DFT results

[r2SCAN with hybrid band edges] a-Y0.7B0.3O1.5/4H-SiC heterojunction (remark: a learned potential made the glass): valence-band offset (4H-SiC minus Y0.7B0.3O1.5) = 2.552 eV
[r2SCAN with HSE06 band edges] Fe3Hf gate electrode on a-HfO2 (remark: a learned potential made the glass; doubtful): hole injection barrier = 4.177 eV